Calculated properties

pristine RuAl(110), ordered monolayer of the carboxylic acid C3H6O2 (R-COOH → RCOO* + ½ H2, R = ethyl), molecules packed at 5.32 per nm², 2 to a cell
functional: r2SCAN+rVV10 on rev-vdW-DF2 geometries
remark: this kind of calculation missed its lab check; r2SCAN+rVV10's magnetism here may be an artefact; such changes were mostly too negative
work function change upon coating: -1.55 eV

surface reaction Si2Cl6* → SiCl2SiCl3* + Cl* on the silicon-terminated (111) face of C54-phase TiSi2 at an initial C6H6 coverage of 1.7 per nm², simulation cell of 1.82 nm² in the surface plane
functional: RPBE//rev-vdW-DF2
remark: the clean surface's cell may differ in width; it binds differently on the clean surface
ETS(covered) − ETS(clean), both relative to the gas phase: 0.00 eV

free-standing wurtzite (P6_3mc) GaN(10-10) slab with 6 cation layers, dopants in the surface cation layer: 1 Al for Ga in a bare 2×1 cell of 33 Å²
functional: r2SCAN+rVV10
remark: not checked against measurements
mean change on doping in the bond vectors of cation layer 1, counted from the face near the dopants: 0.05 angstrom
mean change on doping in the bond vectors of cation layer 2, counted from the face near the dopants: 0.02 angstrom
mean change on doping in the bond vectors of cation layer 3, counted from the face near the dopants: 0.00 angstrom
mean change on doping in the bond vectors of cation layer 4, counted from the face near the dopants: 0.00 angstrom
mean change on doping in the bond vectors of cation layer 5, counted from the face near the dopants: 0.00 angstrom
mean change on doping in the bond vectors of cation layer 6, counted from the face near the dopants: 0.00 angstrom

atomic I adsorbed on Ru/Si-terminated CsCl-type RuSi(110) precovered with 3.1 PF3 per nm², 0.97 nm² cell
functional: rev-vdW-DF2
adsorbate net charge from Bader charge analysis: -0.20 e
ΔWF on adsorption: -0.06 eV
top harmonic vibrational frequency of the adsorbed species: 114 1/cm

polar orthorhombic (Pca21) Hf0.5Zr0.5O2 with Ti on 12.5% of the cation sites, (111) film at -2% biaxial strain, one quasi-random Hf14Zr14Ti4O64 cell, uniform polarization reversal with oxygen crossing the cation planes, through Pbcm
functional: DFT (r2SCAN)
remark: the same calculation in r2SCAN+rVV10 missed its lab check; real films switch at far lower fields
intrinsic switching field from the maximum slope of the energy path, forward: 13.6 MV/cm
intrinsic switching field from the maximum slope of the energy path, backward: 13.1 MV/cm

bare ruthenium (0001) substrate, band of the antisymmetric Co-C stretch of CH bonded to two C and Co (one mode per cell) at the reacting site after the step CoCp(CO)2 → Co(C5H5)(CO)* + CO*, lateral cell size 1.0 nm²
functional: rev-vdW-DF2
remark: such values missed their lab check in r2SCAN+rVV10; the product may have lower forms
harmonic normal-mode frequency: 357 1/cm

the reactant complex of the gas-phase ligand exchange MoH2(EtCp)2 + Al(CH3)3 → MoH(EtCp)2(CH3) + AlH(CH3)2, singlet
functional: PW6B95-D3(BJ)//ωB97X-D3(BJ)
remark: not checked against measurements
enthalpy minus the summed enthalpies of the isolated reactants, all at 298 K: -75.3 kJ mol⁻¹

alpha-Al2O3 (R-3c), F on O's site next to Zn on Al's site, charge +1, spin 1/2, about C1 symmetry
functional: hybrid DFT (HSE06)
sum of Al atomic spin populations: -0.02 electrons
sum of F atomic spin populations: 0.00 electrons
sum of O atomic spin populations: 1.00 electrons
sum of Zn atomic spin populations: 0.02 electrons

silicon, carbon–tellurium defect pair (CSi–TeSi), total magnetization (μB): 1 for q = +1, 0 for q = 0
functional: DD-r2SCAN + one-dimensional multiphonon theory with HSE06 coupling
remark: from an extrapolated curve; other routes probably dominate; such values missed their lab check badly, and real capture can be far faster
direct multiphonon electron capture cross-section at 300 K, charge state +1: 3.7e-19 cm²
direct NMP hole capture cross section, 300 K, charge state 0: 6.5e-18 cm²

aluminum nitride, germanium–hydrogen defect pair (Ge(Al)–H(i)), charge +1, spin 1/2, about Cs symmetry, nucleus: N with 4 Al at 1.88 to 1.90 Å, 2.29 Å from the atom with the most spin, mean of 2 alike
functional: r2SCAN on HSE06 geometries
remark: this charge is never the stable one
¹⁴N nuclear quadrupole coupling constant: 0.10 MHz
local spin population from Voronoi analysis: 0.066 electrons

gas-phase ion-pair formation e⁻ + ScH(NEtMe)2 → Sc(NEtMe)2⁺ (rearranged) + H⁻ + e⁻
functional: PBE0-D3(BJ)//ωB97X-D3(BJ)
remark: not checked against measurements
thermodynamic threshold energy at 0 K: 7.27 eV

Mn-doped InP (F-43m, 6.1×10²⁰ cm⁻³, 3.12% of In sites substituted), neutral dopant superlattice, lattice fixed at the undoped r2SCAN+rVV10 value, -43m site, without SOC
functional: TASK on r2SCAN geometries
remark: the same calculation in HSE06 missed its lab check
calculated Eg(doped) − Eg(undoped), taken between host-like band edges: -0.015 eV

hydroxylated m-ZrO2(-111) slab with 4.5 bridge-bonded OH per nm² of surface, surface Zr atom (bonded to 6 O, and to N of the adsorbate; 1.3 Å below the adsorbate-free surface's top heavy atom) beside the adsorbed product of the step O-H* + O-Hf(NMe2)3* → (O)2Hf(NMe2)2* + HNMe2 (earlier: Hf(NMe2)4 binds at O-H and loses NMe2 as HNMe2), coverage 0.75 × 10¹⁴ cm⁻²
functional: r2SCAN ΔSCF on r2SCAN+rVV10 geometries
remark: its lab check passed, but had no case like this; its calibration, in a metal, may not carry over; the product may have lower forms; less sure for a transition metal in a compound
EB(Zr 3d5/2) (adsorbate-free surface E_vac = 0, calibrated to one experimental line): 185.98 eV

GaAs (F-43m) with Sb on 3.12% of the As sites (6.9×10²⁰ cm⁻³), periodic array of neutral dopants, at the undoped r2SCAN lattice, no spin-orbit coupling
functional: DFT (r2SCAN)
remark: not checked against measurements
conduction band energy at the L point with respect to the CBM in the pristine host: 0.409 eV
doping-induced shift of the L valley relative to the conduction band edge: -0.011 eV

amorphous multicomponent oxide with In, Ga and Zn cations in a mole ratio of 2:3:1, O atom (bonded to 3 In; 2.18 Å from the defect) at an O vacancy (charge +2; the missing O was bonded to 2 In, 1 Ga and 1 Zn; nearest metals In at 2.1 Å, Ga at 2.2 Å, In at 2.3 Å, Zn at 2.6 Å and In at 3.2 Å)
functional: LAK on r2SCAN geometries
remark: such values missed their lab check; a learned potential made the glass
oxygen-17 quadrupolar coupling C_Q: 5.92 MHz

protolytic elimination of CH4 from W(CH3)6 + HI to form W(CH3)5I in the gas phase
functional: ωB97X-D3(BJ)
r(W–C) of the reacting bond in the first reactant: 2.13 angstrom
Mayer's bond order for the reacting tungsten-carbon bond in the first-listed reactant: 1.09
first reactant's Hirshfeld charge on tungsten: 0.64 e
separation between the H and I atoms of the second reactant's reacting bond: 1.61 angstrom
Mayer bond index for the H-I bond that reacts in the second reactant: 0.99